Simulation summary

At the DFT (r2SCAN) level, a zirconium substitutional on lanthanum (Zr_{La}) (site 1 of 2) in CaLa5S8 in I-4 (1/10 substitution) shows a density of states within about 0.4 eV of the Fermi energy of 0.271 states/eV per atom.
According to r2SCAN+D3(BJ)+SOC, a 2D form of Te3V2 in C2/m (number of layers: 2) has a theoretical bandgap of 0.00 eV.